DFT results

r2SCAN+rVV10 predicts that Ar_i in h-BN has a Q_Bader(Ar), q = 0 of -0.04 e.
B2GP-PLYP-D3(BJ)//ωB97X-D3(BJ) gives the gas-phase ion-pair formation e⁻ + P(O)H → PH⁺ + O⁻ + e⁻ (remark: not checked against measurements) a 0 K thermochemical limit for the reaction of 14.42 eV.
DFT (PBEsol) gives rutile TiO2 with 1 Al for Ti and 1 Ta for Ti in 8 formula units (lowest arrangement found, (101) film clamped to the lattice of SnO2, space group P1, the ideal rutile cell's axes) (remark: not checked against measurements; for one orientation of the dopants) an a of 4.767 Å, a unit-cell dimension b of 4.769 Å, a c-axis length of 2.925 Å, a V_f.u. of 33.18 Å^3 and a maximum deviation of the cell angles from 90° of 3.7 degrees.
HSE06-D3(BJ)//r2SCAN+rVV10 gives the reaction H* + H* → H2(g) (recombinative desorption) at two neighbouring atoms of a step's edge (Ge-H and Ge-H) on stepped H-covered Si(001)-(2×1) with SB steps of the nonrebonded type (in-plane supercell area 4.73 nm²) (remark: r2SCAN+rVV10 missed its lab check on barriers; a spin crossing wasn't calculated; a state with two lone dangling bonds may have a lower, spin-polarized form; includes a rearrangement after desorption) an overall energy barrier including desorption (largest rise from any state to a later one) of 1.92 eV.
RPBE gives O diffusion in the Cu bulk (remark: the same calculation in r2SCAN missed its lab check) a migration barrier of the interstitial O of 0.47 eV.
r2SCAN meta-GGA gives defect complex of an oxygen vacancy and an added hydrogen atom near the a-Al2O3/a-InGa3Zn2O8 heterointerface (a-Al2O3 side of interface 2, d = 0.4 Å) (remark: one site in one model; shallow levels aren't counted; the passivant doesn't stay bonded at the defect; includes a wider rearrangement of the stack) a thermodynamically stable charge state for all Fermi levels in the gap of amorphous InGa3Zn2O8 of 3 e.
rev-vdW-DF2 predicts that the reaction HCHO* → CH2* + O* on Ni/Si-terminated NiSi(010) (axes b < a < c) (remark: not checked against measurements) has a ΔE of reaction with adsorbates at infinite separation of -0.98 eV.
r2SCAN+rVV10 predicts that a freestanding (-101)-oriented monoclinic HfO2 (P21/c) thin film with a thickness of 12 cation layers (bare surfaces) (remark: not checked against measurements) has a mean cation q_Bader (cation layer 1 from the surface, two-face average) of 2.58 e, a mean cation q_Bader (cation layer 2 from the surface, two-face average) of 2.65 e, a mean cation q_Bader (cation layer 3 from the surface, two-face average) of 2.65 e, a mean cation q_Bader (cation layer 4 from the surface, two-face average) of 2.65 e, a mean cation q_Bader (cation layer 5 from the surface, two-face average) of 2.65 e and a mean cation q_Bader (cation layer 6 from the surface, two-face average) of 2.65 e.
PBE0-D3(BJ)//ωB97X-D3(BJ) predicts that electron-impact cracking of SiH2(NSi2H6) gas to SiH(NSi2H6)⁺ + H + 2e⁻ (remark: not checked against measurements) has a 0 K thermochemical limit for the reaction of 10.38 eV.
ωB97M(2)//PBE0-D3(BJ) predicts that the gas-phase reaction Sn(tBu)(NMe2)3 + NH3 → Sn(NH2)(NMe2)3 + isobutane (remark: not checked against measurements) has a heat of reaction at 298 K (ΔH, negative if exothermic) of -27.1 kJ/mol.
r2SCAN + dilute-defect thermodynamics gives interstitial Al in OsAl (Pm-3m) (remark: not checked against measurements; a host atom left its site as it relaxed; may not be converged with the cell's size) an effective energy of formation of the defect at low temperature, stoichiometric crystal of 6.22 eV.
r2SCAN+rVV10 gives a C atom (in CH3Cl2Si; bonded to 3 H and Si) of reacted SiMeCl3 (split into CH3Cl2Si (on Al and O) and Cl (on Al)) on bare alpha-Al2O3 (0001) (coverage 0.73 × 10¹⁴ cm⁻²) (remark: other products may be lower) a length of the C–H bond of 1.09 Å, a length of the C–Si bond of 1.82 Å and a vertical offset Δz from the highest non-H atom of the pre-adsorption surface of 2.6 Å.
HSEsol predicts that Cu_Sn in rutile SnO2 (No. 136) (most stable geometry for each charge state) (remark: the supercell may bias an open shell's anisotropy; not checked against measurements) has a dΔE_f/dε for (001) in-plane biaxial strain (positive in tension), q = +1, ε_F = 0 at the VBM of 15 meV/% and a formation energy change per unit tensile strain under [100] uniaxial stress, q = +1, E_F at the valence band maximum of 3 meV/%.
r2SCAN meta-GGA gives H interstitial in 4:1:1 (In:Ga:Zn) amorphous In-Ga-Zn oxide (Fermi energy at E_C, chemical potential set by ½H2) (remark: a learned potential made the glass; not checked against measurements) a spread (σ) between samples of the formation energy at the lowest-energy site, charge state +1 of 0.18 eV and a SD over samples of E_f at the most stable site (q = -1, hydride only at q = -1) of 0.19 eV.
r2SCAN+rVV10 gives vacancy-compensated Sm-doped Hf0.5Zr0.5O2 (monoclinic, P21/c) with 6.25% Sm on cation sites and 1.56% vacancies on O sites (σ = 0, single SQS configuration, Hf15Zr15Sm2O63) a theoretical density of 7.863 g/cm³ and an effective polar phonon frequency of 341 1/cm.
rev-vdW-DF2//r2SCAN+rVV10 predicts that HF adsorbed on GaN(10-10), with one F on each top Ga and one H on each top N (coverage 1.01 per nm², intact) (remark: not checked against measurements) has an E_ads (negative for stable adsorption) of -0.50 eV.
r2SCAN + SOC + Boltzmann transport with a constant relaxation time predicts that CdSrGe (No. 62) (r²SCAN geometry, b < a < c setting) (remark: the same calculation in r2SCAN missed its lab check on Hall coefficients for a constant mean free path; its Fermi surface is small, so slight doping could change this greatly; the mean Hall coefficient's sign depends on the scattering that is assumed) has an ordinary low-field Hall coefficient R_H for B ∥ a at 295 K (negative for electrons) of -98.0 ×10⁻¹⁰ m³/C, an ordinary low-field Hall coefficient R_H for B ∥ b at 295 K (negative for electrons) of -18.9 ×10⁻¹⁰ m³/C, a 295 K low-field ordinary Hall coefficient (B along c, electrons negative, holes positive) of -2.85 ×10⁻¹⁰ m³/C and an ordinary Hall effect (OHE) coefficient averaged over orientations at 295 K (weak field, negative for electrons) of -39.9 ×10⁻¹⁰ m³/C.
r2SCAN+rVV10 predicts that the initially bare (110) surface of rutile TiO2 after exchanging 0.9 oxygen atoms per square nanometer for 2 fluorine atoms apiece (1.15 nm² slab cell) (remark: a rebuilt layer, which a real surface needn't reach; from a provisional projection; sensitive to the slab's thickness) has an initial-state average ICOHP of the back bonds to O left unbroken, for surface Ti that gains 1 added F neighbors of -3.94 eV and a ⟨ICOHP⟩ of intact Ti–O backbonds, after modification, surface Ti with 1 added F of -4.28 eV.
transition-state theory on r2SCAN+rVV10 (no better than guessing on published processes) predicts that the initial uptake of bis(ethylcyclopentadienyl)ruthenium after the inhibitor butanal (100 Pa; a full layer wherever it stays) on Ru(0001) (bare) vs. β-Si3N4(0001) (OH: 6.0 nm⁻², NH: 6.0 nm⁻²) (partial pressure of the precursor: 10 Pa) (remark: this method missed its lab check on sticking probabilities; first steps on ideal surfaces, not a film's selectivity; the slab has a lower form; this approach missed its lab check on selectivity; uptake on Ru(0001) is rough) has an orders of magnitude in uptake-rate ratio, Ru(0001) over hydroxylated Si3N4, at 150 °C of 10.7, an orders of magnitude in uptake-rate ratio, Ru(0001) over hydroxylated Si3N4, at 250 °C of 7.3 and an orders of magnitude in uptake-rate ratio, Ru(0001) over hydroxylated Si3N4, at 350 °C of 5.1.
r2SCAN+rVV10 gives an Al atom (bonded to 2 C and Cl, and to O of the surface) of intact adsorbed AlMe2Cl on amorphous InGaZnO4 bearing 6.9 OH groups per square nanometer (coverage 0.86 × 10¹⁴ cm⁻²) (remark: one small patch, and a learned potential made the glass; the surface is metastable, as it has a lower form; a bond of the surface opens) a shortest Al–C bond length of 1.95 Å, a longest Al–C bond of 1.97 Å, a length of the Al–Cl bond of 2.30 Å, an adsorbate–surface Al–O bond length of 1.82 Å and a vertical offset Δz from the highest non-H atom of the pre-adsorption surface of 1.3 Å.
r2SCAN+rVV10 gives Fe-doped wurtzite GaN with Fe on 8.33% of cation sites (σ = 0, single SQS configuration, Ga44Fe4N48) (remark: this method missed its lab check) a high-frequency dielectric constant perpendicular to the c axis of 5.75 and an ε∞ (E ∥ c) of 5.93.
r2SCAN meta-GGA gives an O atom (bonded to 2 In, 1 Ga and 1 Zn; 3.53 Å from the defect) at an O vacancy (charge 0; the missing O was bonded to 3 In; nearest metals In at 1.7 Å, In at 2.0 Å, In at 2.6 Å, Zn at 3.3 Å and In at 3.6 Å) in a-InGaZnO (In:Ga:Zn = 3:1:1) (remark: such values missed their lab check; a learned potential made the glass) a ¹⁷O C_Q of 2.79 MHz and an EFG asymmetry parameter η of 0.41.
HSE06+rVV10 on r2SCAN+rVV10 geometries gives single lithium adatom on suspended monolayer MoSe2 (1H polytype) without defects (remark: the same calculation in r2SCAN+rVV10 missed its lab check) a −ΔE_ads at the most stable site, relative to the free atom of 1.63 eV and an energy of the transition state for crossing the sheet, with the free atom as zero of 0.83 eV.
r2SCAN meta-GGA predicts that the B_Si-F_C associate in 4H-SiC (4H polytype, charge 0, Cs symmetry, local vibrational mode: the highest of 2, mostly of atoms other than the defect's B and F, in a phonon gap) (remark: its lab check passed, but had no case like this) has a harmonic frequency of 719 1/cm, an ω_harm (defect B: ¹¹B → ¹⁰B) of 720 1/cm and a wavenumber ν̃ in the harmonic approximation (C-13 rather than C-12 at a site 1.66 Å away from the defect's B) of 705 1/cm.